SCAN gives ZnSnS2 [P4mm] (remark: doubtful) a density of states within about 0.2 eV of the Fermi level of 0.109 states/eV per atom.

r²SCAN gives Zr3VC4 [Pm-3m, cubic] (ε_biax = -1% in the (110) plane) a density of states within about 0.2 eV of the Fermi level of 0.317 states/eV per atom, an energy relative to the unstrained cell of 4.173 meV/atom and a mean in-plane stress, positive in tension of -5.497 GPa.

LDA predicts that Cu2Ge [P63/mmc, hexagonal] (pressure: 6 GPa) has a density of states within about 0.2 eV of the Fermi level of 0.275 states/eV per atom.

LDA predicts that CoNiGeSi [P21/m, monoclinic] has a density of states within about 0.2 eV of the Fermi level of 0.411 states/eV per atom.

PBE gives Ta2WSi6 [C222] a density of states within about 0.2 eV of the Fermi level of 0.292 states/eV per atom.

PBEsol predicts that BaNi2GeAs [C2/m] has a density of states within about 0.2 eV of the Fermi level of 0.650 states/eV per atom.

PBEsol predicts that a nanosheet of Nb2S3Se (in-plane strain: +1.2%, biaxial) has a density of states within about 0.2 eV of the Fermi level of 0.835 states/eV per atom, an energy relative to the unstrained cell of 3.431 meV/atom and a mean in-plane stress, positive in tension of 1.614 N/m.

PBEsol predicts that a sheet of TiVS4 has a density of states within about 0.2 eV of the Fermi level of 0.549 states/eV per atom, a spin polarisation near the Fermi level of 8.63 % and a largest spin moment on one atom of 0.163 μB.

r²SCAN predicts that Ta2Nb2AsP3 [C2, monoclinic] (+2% uniaxial deformation along [100], cell otherwise fixed) (remark: doubtful) has a density of states within about 0.2 eV of the Fermi level of 0.095 states/eV per atom.

PBEsol predicts that Mg3Li2Au [P-3m1] (+0.75% biaxial strain in the (10-10) plane) has a density of states within about 0.2 eV of the Fermi level of 0.341 states/eV per atom, an energy relative to the unstrained cell of 0.510 meV/atom and a mean in-plane stress, positive in tension of 0.748 GPa.

r²SCAN gives Hf9Zr [P-6m2, hexagonal] a density of states within about 0.2 eV of the Fermi level of 0.630 states/eV per atom.

PBE gives AlTaN2O [Fmmm, orthorhombic] (remark: doubtful) a density of states within about 0.2 eV of the Fermi level of 0.042 states/eV per atom.

PBEsol predicts that TaReS4 [P-6m2, hexagonal] has a density of states within about 0.2 eV of the Fermi level of 0.700 states/eV per atom.

PBE+D3(BJ) predicts that Cd3In [Immm, orthorhombic] has a density of states within about 0.2 eV of the Fermi level of 0.333 states/eV per atom and a mean Fermi velocity of 12.04 10⁵ m/s.

PBE gives Fe2CoPt2Cu3 [Pmm2] a density of states within about 0.2 eV of the Fermi level of 0.702 states/eV per atom, a spin polarisation near the Fermi level of -60.78 % and a largest spin moment on one atom of 2.953 μB.

SCAN gives Ta4VN5 [P-6m2] (-1.6% biaxial strain in the (0001) plane) a density of states within about 0.2 eV of the Fermi level of 0.044 states/eV per atom, an energy relative to the unstrained cell of 14.54 meV/atom and a mean in-plane stress, positive in tension of -13.93 GPa.